Calculated properties

r2SCAN gives CaIrO8Zr2 (Cmmm) a cohesive energy including spin-orbit coupling of 6.14 eV/atom.

r²SCAN+U gives F8Mn3Zn (C222) an elastic tensor component C11 of 57.8 GPa, an elastic tensor component C12 of 33.3 GPa, an elastic tensor component C13 of 43.1 GPa, an elastic tensor component C22 of 69.5 GPa, an elastic tensor component C23 of 37.9 GPa and an elastic tensor component C33 of 114 GPa.

r²SCAN+rVV10 predicts that C10H9Cl2HgN3 (P-1) has an average Bader charge of Hg of 0.94 e, an average Bader charge of C of 0.30 e, an average Bader charge of N of -1.32 e, an average Bader charge of H of 0.13 e and an average Bader charge of Cl of -0.60 e.

r²SCAN+rVV10 predicts that O4PSn2 (C2) (remark: elastically unstable) has an elastic tensor component C46 of 5.6 GPa.

r2SCAN predicts that H2MgO6Se2 (P21/c) has a Pugh's ratio B/G of 1.52, a speed of sound (longitudinal) of 4.74 km/s, a speed of sound (transverse waves) of 2.81 km/s, a mean acoustic wave velocity of 3.11 km/s, a Debye temperature of 404 K and a κ_min of 1.1 W/m·K.

r2SCAN predicts that Fe4ScY (F-43m) has an average Bader volume of Y of 14.8 Å^3, an average Bader volume of Sc of 11.6 Å^3 and an average Bader volume of Fe of 16.8 Å^3.

r2SCAN gives Y6P5Te (C2/m) an yttrium 4d occupation number per atom of 2.0, a phosphorus 3p occupation number per atom of 4.0, an occupied P 3p band center relative to the Fermi level of -2.88 eV, a tellurium 5s occupation number per atom of 1.6, an occupied Te 5s band center relative to the Fermi level of -12.41 eV and a tellurium 5p occupation number per atom of 4.5.

r2SCAN gives InNZr3 (C2/m) a DOS(E_F) of 0.37 per eV per atom.